DFT results

| crystal | symmetry | case | functional | remark | valence band maximum below the vacuum level [eV] |
|---|---|---|---|---|---|
| Hf3 S2 Se8 Zr2 | - | 2D sheet | DFT-r2SCAN | - | 6.05 |
| monoclinic Cu2 Ga1 In1 Se2 Te2 | No. 5 | (100) face, 5.9 Å film | PBEsol+D3 | - | 4.75 |
| Hf3 S4 Se4 Ti1 | - | Te_{S} defect (site 4 of 4) in a sheet, 1 in 12 | r2SCAN+rVV10 | - | 6.01 |
| orthorhombic Hg1 P2 | No. 33 | (100) face, 9.8 Å film | DFT (LDA) | - | 4.67 |
| tetragonal Cr1 O5 P1 | No. 85 | 2D sheet, 2 layers | rVV10 | - | 7.22 |
| monoclinic lutetium orthoniobate | No. 12 | (001) face, 6.7 Å film | HISS+SOC | - | 8.96 |
| monoclinic Pb2 S3 Se3 Sn4 | No. 10 | (110) face, 7.2 Å film | DFT (LDA) | - | 5.08 |
| orthorhombic Ba1 Mg2 S3 | No. 71 | (010) face, 10.3 Å film | DFT-HSE06 | - | 5.53 |
| trigonal C1 F2 Y2 | No. 164 | (11-20) face, 5.4 Å film | DFT-HSE06 | - | 3.13 |
| Ca3Al2O6 | I4/mmm | (101) surface, 3.6 Å film | HISS | - | 7.06 |
| monoclinic Bi1 Sb1 Se5 Sn2 | No. 8 | (010) face, 11.7 Å film | DFT-PBEsol | - | 4.50 |
| RbAuC2 | P4/mmm | (110) surface, 9.5 Å film | SCAN | - | 4.89 |
| tetragonal Be2 N2 Sr1 | No. 140 | (100) face, 8.4 Å film | DFT-PBEsol | - | 4.64 |
| rhombohedral Cs1 La1 S1 Te1 | No. 160 | (11-20) face, 11.2 Å film | HISS | - | 4.57 |
| orthorhombic As1 In2 P1 | No. 31 | (100) face, 10.6 Å film | DFT-r2SCAN | - | 5.23 |
| monoclinic Mg2 O4 Zr1 | No. 12 | (010) face, 8.3 Å film | MVS | - | 4.63 |
| hexagonal B1 C1 Na1 | No. 194 | (11-20) face, 8.4 Å film | HISS | - | 3.39 |
| rhombohedral rubidium bisulfide | No. 160 | (11-20) face, 15.5 Å film | HSE12s | - | 5.37 |
| Cs2TeCl4I2 | I4/mmm | (101) surface, 6.3 Å film | DFT (LDA) | - | 6.14 |
| monoclinic Mn3 Na1 O6 | No. 12 | (010) face, 4.2 Å film | DFT-PBEsol | - | 5.15 |
| Ag2TeI6 | P-31m | sheet, 4 layers | DFT-r2SCAN | - | 6.00 |
| KGaSe2 | C2/c | (001) surface, 16.1 Å film | optB88-vdW | - | 5.25 |
| Mo2S2SeTe | Cm | sheet, 2 layers | rev-vdW-DF2 | doubtful | 5.79 |
| monoclinic As2 Ga3 P1 | No. 5 | (100) face, 5.9 Å film | DFT-r2SCAN | - | 5.33 |
| clinopyroxene manganese metagermanate | - | (001) face, 10.3 Å film | HISS | not the ground state | 6.72 |
| ZrGe2O6 | P-31m | (10-10) surface, 12.7 Å film | DFT-r2SCAN | - | 7.45 |
| BaTiF6 | - | (11-20) film, about 7 Å thick, with H for the outermost F | DFT-PBEsol | - | 6.35 |
| hexagonal Cl1 Co1 H1 O1 | No. 186 | (11-20) face, 6.6 Å film | DFT-r2SCAN | - | 6.32 |
| SrCuBiS3 | P21/m | (010) surface, 7.9 Å film | DFT-r2SCAN | - | 4.49 |
| KCrS2 | P-3m1 | (10-10) surface, 9.3 Å film | DFT-r2SCAN | - | 4.43 |
| half-Heusler TiRhSb | F-43m | (110) surface, 4.3 Å film | r2SCAN+D3(BJ)-ATM | - | 4.38 |
| Na2CdGeO4 | I-4 | (100) surface, 5.1 Å film | DFT-PBEsol | - | 5.02 |